Calculated properties

formula & space group & theory & electronic DOS in a window of about ±0.2 eV centered on the Fermi energy [states/eV per atom] & average band velocity magnitude at E$_{F}$ [10⁵ m/s] \\
\hline
Cu3Sn & Pm-3m & LDA (VWN) & 0.290 & 10.79 \\